Computed values

With MACE-MPA-0 (machine-learned potential), we obtain for Co4Ni5 (space group I4/mmm, #139) a Hill shear modulus of 113.5 GPa, a Young's modulus (Voigt–Reuss–Hill average) of 290.4 GPa, a stiffness matrix element C11 of 398.4 GPa, a stiffness matrix element C12 of 99.80 GPa, a stiffness matrix element C13 of 166.0 GPa and a stiffness matrix element C33 of 312.1 GPa.

Calculations on Au4AgIn (space group C2/m) with PET-OMat-S (machine-learned potential) yield a Hill shear modulus of 14.81 GPa, a Young's modulus (Voigt–Reuss–Hill average) of 42.49 GPa, a Poisson's ratio νH in the Hill approximation of 0.434, a polycrystalline longitudinal elastic wave velocity vl of 2.910 km/s, a speed of sound (shear waves, polycrystal) of 0.991 km/s and a θD from elastic constants of 126.8 K.

Calculations on LiMgGaO3 (space group Imm2, #44) with MACE-MPA-0+D3(BJ) (machine-learned potential) yield a Hill shear modulus of 109.5 GPa, a Young's modulus (Voigt–Reuss–Hill average) of 266.1 GPa, a Poisson's ratio νH in the Hill approximation of 0.215, a polycrystalline longitudinal elastic wave velocity vl of 8.067 km/s, a speed of sound (shear waves, polycrystal) of 4.861 km/s and a θD from elastic constants of 772.4 K.

Calculations on Hg7Se6Te (space group R3m) with DFT-PBEsol yield a Hill shear modulus of 14.00 GPa, a Young's modulus (Voigt–Reuss–Hill average) of 38.39 GPa, a stiffness matrix element C11 of 73.47 GPa, a stiffness matrix element C12 of 40.16 GPa, a stiffness matrix element C13 of 35.20 GPa and a stiffness matrix element C33 of 79.17 GPa.

With MACE-MPA-0 (machine-learned potential), we obtain for NbOsAs (space group F-43m, #216) a Hill shear modulus of 44.87 GPa, a Young's modulus (Voigt–Reuss–Hill average) of 125.7 GPa, a stiffness matrix element C11 of 263.9 GPa, a stiffness matrix element C12 of 183.0 GPa, a stiffness matrix element C44 of 48.07 GPa and a Poisson's ratio νH in the Hill approximation of 0.400.

With EAM (force field), we obtain for Ti2NiAl8 (space group P4/mmm, #123) a Hill shear modulus of 19.27 GPa, a Young's modulus (Voigt–Reuss–Hill average) of 52.64 GPa, a stiffness matrix element C11 of 85.77 GPa, a stiffness matrix element C12 of 56.47 GPa, a stiffness matrix element C13 of 55.63 GPa and a stiffness matrix element C33 of 82.50 GPa.

Calculations on Mg6CdZnS8 (space group P4/mmm) with MACE-MPA-0 (machine-learned potential) yield a Hill shear modulus of 42.05 GPa, a Young's modulus (Voigt–Reuss–Hill average) of 105.7 GPa, a stiffness matrix element C11 of 121.2 GPa, a stiffness matrix element C12 of 46.44 GPa, a stiffness matrix element C13 of 47.30 GPa and a stiffness matrix element C33 of 126.9 GPa.

Calculations on CdAl2O4 (space group Pnma, #62) with SevenNet-0 (machine-learned potential) yield a Hill shear modulus of 85.20 GPa, a Young's modulus (Voigt–Reuss–Hill average) of 222.1 GPa, a Poisson's ratio νH in the Hill approximation of 0.303, a polycrystalline longitudinal elastic wave velocity vl of 7.330 km/s, a speed of sound (shear waves, polycrystal) of 3.894 km/s and a θD from elastic constants of 606.9 K.

With MACE-MPA-0 (machine-learned potential), we obtain for CdMn4Se4Te (space group Cm) (remark: not the ground state) a Hill shear modulus of 14.16 GPa, a Young's modulus (Voigt–Reuss–Hill average) of 38.26 GPa, a Poisson's ratio νH in the Hill approximation of 0.351, a polycrystalline longitudinal elastic wave velocity vl of 3.692 km/s, a speed of sound (shear waves, polycrystal) of 1.770 km/s and a θD from elastic constants of 194.0 K.

With SevenNet-l3i5 (machine-learned potential), we obtain for Ba6Bi3IBr2 (space group C2/m, #12) a Hill shear modulus of 7.86 GPa, a Young's modulus (Voigt–Reuss–Hill average) of 21.07 GPa, a Poisson's ratio νH in the Hill approximation of 0.340, a polycrystalline longitudinal elastic wave velocity vl of 2.441 km/s, a speed of sound (shear waves, polycrystal) of 1.202 km/s and a θD from elastic constants of 113.7 K.

With DFT-PBEsol, we obtain for SrIn2P2 (space group R-3m, #166) a Hill shear modulus of 35.28 GPa, a Young's modulus (Voigt–Reuss–Hill average) of 87.50 GPa, a stiffness matrix element C11 of 111.0 GPa, a stiffness matrix element C12 of 25.89 GPa and a stiffness matrix element C13 of 32.00 GPa.

With DFT-PBEsol, we obtain for Ca2CuZn6 (space group P-3m1) a Hill shear modulus of 15.30 GPa, a Young's modulus (Voigt–Reuss–Hill average) of 42.54 GPa, a stiffness matrix element C11 of 94.40 GPa, a stiffness matrix element C12 of 38.52 GPa, a stiffness matrix element C13 of 59.76 GPa and a stiffness matrix element C33 of 80.17 GPa.

With PET-MAD-S 1.6 (machine-learned potential), we obtain for Sr2OPo (space group P4/nmm, #129) a Hill shear modulus of 21.61 GPa, a Young's modulus (Voigt–Reuss–Hill average) of 56.29 GPa, a stiffness matrix element C11 of 80.53 GPa, a stiffness matrix element C12 of 57.44 GPa, a stiffness matrix element C13 of 18.11 GPa and a stiffness matrix element C33 of 84.47 GPa.

With MACE-MPA-0 (machine-learned potential), we obtain for MoPt6Zn (space group P4/mmm) a Hill shear modulus of 92.29 GPa, a Young's modulus (Voigt–Reuss–Hill average) of 245.6 GPa, a stiffness matrix element C11 of 348.9 GPa, a stiffness matrix element C12 of 196.2 GPa, a stiffness matrix element C13 of 193.1 GPa and a stiffness matrix element C33 of 315.6 GPa.

Calculations on BaCu2P4 (space group I4/mmm, #139) with PET-OMat-S (machine-learned potential) yield a Hill shear modulus of 36.85 GPa, a Young's modulus (Voigt–Reuss–Hill average) of 95.47 GPa, a Poisson's ratio νH in the Hill approximation of 0.296, a polycrystalline longitudinal elastic wave velocity vl of 5.157 km/s, a speed of sound (shear waves, polycrystal) of 2.778 km/s and a θD from elastic constants of 344.3 K.

Calculations on Co2NiCu3Zn3Al3 (space group Cmm2, #35) with SevenNet-0 (machine-learned potential) yield a Hill shear modulus of 29.61 GPa, a Young's modulus (Voigt–Reuss–Hill average) of 82.52 GPa, a max. Γ phonon freq. (computed cell) of 322.2 cm⁻¹, a mixing energy relative to NiCuZnAl and CoCuZnAl in the P4mm structure of 3.302 meV atom⁻¹, a Poisson's ratio νH in the Hill approximation of 0.393 and a polycrystalline longitudinal elastic wave velocity vl of 4.872 km/s.

With MACE-MPA-0 (machine-learned potential), we obtain for HgMn3STe3 (space group Amm2) (remark: not the ground state) a Hill shear modulus of 11.43 GPa, a Young's modulus (Voigt–Reuss–Hill average) of 31.19 GPa, a Poisson's ratio νH in the Hill approximation of 0.364, a polycrystalline longitudinal elastic wave velocity vl of 3.218 km/s, a speed of sound (shear waves, polycrystal) of 1.487 km/s and a θD from elastic constants of 158.2 K.

With SevenNet-0 (machine-learned potential), we obtain for CaLaAuCu (space group Amm2, #38) a Hill shear modulus of 14.27 GPa, a Young's modulus (Voigt–Reuss–Hill average) of 39.25 GPa, a Poisson's ratio νH in the Hill approximation of 0.376, a polycrystalline longitudinal elastic wave velocity vl of 3.182 km/s, a speed of sound (shear waves, polycrystal) of 1.420 km/s and a θD from elastic constants of 161.4 K.

With EAM (force field), we obtain for MgZr6Al (space group P4/mmm, #123) a Hill shear modulus of 26.95 GPa, a Young's modulus (Voigt–Reuss–Hill average) of 73.87 GPa, a stiffness matrix element C11 of 111.2 GPa, a stiffness matrix element C12 of 86.62 GPa, a stiffness matrix element C13 of 86.88 GPa and a stiffness matrix element C33 of 110.6 GPa.

Calculations on RbNaLi2S2 (space group P4mm, #99) with PET-OMat-S (machine-learned potential) yield a Hill shear modulus of 12.84 GPa, a Young's modulus (Voigt–Reuss–Hill average) of 32.58 GPa, a stiffness matrix element C11 of 58.63 GPa, a stiffness matrix element C12 of 3.81 GPa, a stiffness matrix element C13 of 13.91 GPa and a stiffness matrix element C33 of 33.54 GPa.

With PET-OMAD-S (machine-learned potential), we obtain for Mg2CuGaTe4 (space group I-42m) a Hill shear modulus of 15.65 GPa, a Young's modulus (Voigt–Reuss–Hill average) of 41.83 GPa, a stiffness matrix element C11 of 55.38 GPa, a stiffness matrix element C12 of 34.79 GPa, a stiffness matrix element C13 of 36.07 GPa and a stiffness matrix element C33 of 58.41 GPa.

Calculations on LiHfNO (space group P-6m2, #187) with MACE-MPA-0 (machine-learned potential) yield a Hill shear modulus of 70.14 GPa, a Young's modulus (Voigt–Reuss–Hill average) of 184.0 GPa, a stiffness matrix element C11 of 221.3 GPa, a stiffness matrix element C12 of 158.6 GPa, a stiffness matrix element C13 of 77.79 GPa and a stiffness matrix element C33 of 406.5 GPa.

Calculations on VSe4 (space group P4/mcc) with MACE-MPA-0 (machine-learned potential) yield a Hill shear modulus of 21.19 GPa, a Young's modulus (Voigt–Reuss–Hill average) of 52.24 GPa, a stiffness matrix element C11 of 62.44 GPa, a stiffness matrix element C12 of 22.29 GPa, a stiffness matrix element C13 of 12.93 GPa and a stiffness matrix element C33 of 71.65 GPa.

Calculations on BaSrSn (space group F-43m) with DFT (LDA) yield a Hill shear modulus of 11.86 GPa, a Young's modulus (Voigt–Reuss–Hill average) of 30.96 GPa, a stiffness matrix element C11 of 48.02 GPa, a stiffness matrix element C12 of 15.64 GPa and a stiffness matrix element C44 of 9.61 GPa.